{"formula": "V3Ag2SbS6", "sg": "P31m", "case": "phosphorus dopant on a sulfur site (P_S) (3-fold site), 1 in 18", "xc": "MACE-MPA-0 (machine-learned potential)", "substitution energy [eV]": 0.94}
{"formula": "Rb2PdO2", "sg": "Cmc21", "case": "cesium dopant on a rubidium site (Cs_Rb) (4-fold site), 1 in 12", "xc": "MACE-MPA-0 (machine-learned potential)", "substitution energy [eV]": 0.18}
{"formula": "NbRu2Al", "sg": "Fm-3m", "case": "vanadium dopant on a ruthenium site, 1 in 16", "xc": "GGA-PBEsol", "substitution energy [eV]": 1.38}
{"formula": "anti-ReO3 Cu3N", "case": "niobium dopant on a copper site (Nb_Cu), 1 in 24", "xc": "OFR2", "remark": "doubtful: it includes the strain energy of another functional's geometry", "substitution energy [eV]": 0.92}
{"formula": "Zr5Ru6Al", "sg": "C2/m", "case": "Hf substituting for Zr (site 3 of 3), 1 in 10", "xc": "r2SCAN+SOC", "remark": "doubtful: it includes the strain energy of another functional's geometry", "substitution energy [eV]": -0.31}
{"formula": "Bi3SbSe3", "sg": "P21/m", "case": "germanium dopant on a bismuth site (Ge_Bi) (next to 1 Sb and 5 Se), 1 in 12", "xc": "DFT-LDA", "remark": "doubtful: it includes the strain energy of another functional's geometry", "substitution energy [eV]": 0.81}
{"formula": "Cu3SbSe4", "sg": "I-42m", "case": "molybdenum dopant on an antimony site (Mo_Sb), 1 in 4", "xc": "PET-MAD-S 1.6 (machine-learned potential)", "substitution energy [eV]": -0.43}
{"formula": "InAlAsSb", "sg": "P3m1", "case": "Mg substituting for In (next to 1 As and 3 Sb), 1 in 8", "xc": "r2SCAN meta-GGA", "substitution energy [eV]": -0.25}
{"formula": "ordered In1.5Al0.5Se3", "sg": "Cm", "case": "zirconium dopant on an indium site (Zr_In) (4-fold site), 1 in 12", "xc": "DFT-LDA", "remark": "doubtful: it includes the strain energy of another functional's geometry", "substitution energy [eV]": -2.17}
{"formula": "Bi3Se4", "sg": "R-3m", "case": "calcium dopant on a bismuth site (Ca_Bi) (site 2 of 2), 1 in 12", "xc": "SevenNet-l3i5 (machine-learned potential)", "remark": "doubtful: it includes the strain energy of another functional's geometry", "substitution energy [eV]": -3.42}
{"formula": "GeBi2Te4", "sg": "R-3m", "case": "beryllium dopant on a germanium site (Be_Ge), 1 in 4", "xc": "HSE06 hybrid DFT", "remark": "doubtful: it includes the strain energy of another functional's geometry", "substitution energy [eV]": 0.03}
{"formula": "MgHgZnS3", "sg": "C2", "case": "Sb substituting for Hg, 1 in 5", "xc": "r2SCAN meta-GGA", "substitution energy [eV]": 1.73}
{"formula": "Ru2Al3", "sg": "I4/mmm", "case": "sodium dopant on a ruthenium site (Na_Ru), 1 in 10", "xc": "mBEEF", "remark": "doubtful: it includes the strain energy of another functional's geometry", "substitution energy [eV]": 3.97}
{"formula": "AgCu2SbTe4", "sg": "I-42m", "case": "Bi substituting for Te, 1 in 20", "xc": "r2SCAN+SOC", "remark": "doubtful: it includes the strain energy of another functional's geometry", "substitution energy [eV]": 0.77}
{"formula": "Ti2NbSn", "sg": "Fm-3m", "case": "aluminum dopant on a tin site (Al_Sn), 1 in 8", "xc": "r2SCAN+D3(BJ)", "substitution energy [eV]": 0.24}
{"formula": "Y4CS3", "sg": "I4/mmm", "case": "I substituting for S (site 1 of 2), 1 in 12", "xc": "WC", "remark": "doubtful: it includes the strain energy of another functional's geometry", "substitution energy [eV]": 3.34}